DFT results

A N dopant on an O site neighboring a H interstitial defect (N_O–H_i) in baddeleyite-type HfO2 (charge state 0, at the O site coordinated by 3 Hf at 2.04–2.14 Å) was studied in DFT-r2SCAN (remark: such values missed their lab check, which had only other elements; the frozen core may make Hf's shifts 10 to 20% too large), where its average change in hafnium 4f binding energy from its perfect-crystal value for 2 atoms 2.2 Å from the defect center (initial-state approximation) equals -0.14 eV, its initial-state ΔBE(Hf 4f) vs. defect-free crystal (single atom at r = 2.3 Å from defect center) equals -0.13 eV and its average change in hafnium 4f binding energy from its perfect-crystal value for 2 atoms 3.2 Å from the defect center (initial-state approximation) equals -0.01 eV.